Calculations on CsHTe3 (space group P21, no. 4) with DFT-r2SCAN (remark: doubtful) yield a conduction-band effective mass of 0.58 m0.
With DFT-PBEsol, we obtain for HgCu2Br3I (space group P1, no. 1) a conduction-band effective mass of 0.15 m0.
With DFT (LDA), we obtain for NaYOS (space group R-3m, no. 166) a conduction-band effective mass of 0.39 m0.
With DFT (LDA), we obtain for Ag2RbPS4 (space group I-42m) a conduction-band effective mass of 0.22 m0.
With DFT-HSE06, we obtain for ordered Cd2Sn0.5Si0.5O4 (space group F-43m, no. 216) a conduction-band effective mass of 0.25 m0.
Calculations on ZnCsP (space group P63/mmc, no. 194) with DFT-r2SCAN yield a conduction-band effective mass of 0.37 m0.
Calculations on Al4NAs2P (space group P3m1) with HISS yield a conduction-band effective mass of 0.21 m0.
Calculations on ZnBeMgTe3 (space group P3m1, no. 156) with DFT (LDA) yield a conduction-band effective mass of 0.13 m0.
With DFT-HSE06, we obtain for ordered Sn0.5Si0.5Ge2N4 (space group Pm, no. 6) a conduction-band effective mass of 0.28 m0.
Calculations on LiN3 (space group R-3m, no. 166) with r²SCAN+D4 yield a conduction-band effective mass of 1.58 m0.
Calculations on Ag2MgBaTe2F2 (space group P4mm, no. 99) with r²SCAN-L yield a conduction-band effective mass of 0.13 m0.
Calculations on BeHgS2 (space group Pmc21) with DFT-r2SCAN yield a conduction-band effective mass of 0.21 m0.
Calculations on Bi2BaB2O7 (space group R32, no. 155) with mTASK yield a conduction-band effective mass of 0.62 m0.
Calculations on BaSr4N2Te2 (space group C2/m) with DFT-r2SCAN yield a conduction-band effective mass of 0.68 m0.
Calculations on SnAgKF6 (space group P312, no. 149) with DFT-PBEsol yield a conduction-band effective mass of 0.67 m0.
Calculations on H5NCl2 (space group Imm2) with r²SCAN+D3(BJ) yield a conduction-band effective mass of 0.46 m0.